Simulation summary

[r²SCAN] amorphous InGaZnO4 cooled from the melt at 3 K/ps, O atom (bonded to 1 In and 2 Ga at 1.86 to 2.27 Å), quenched, defect-free, sample ID 1 (remark: such values missed their lab check; a learned potential made the glass): ¹⁷O quadrupole coupling C_Q (eQV_zz/h) = 5.88 MHz, EFG asymmetry parameter η = 0.23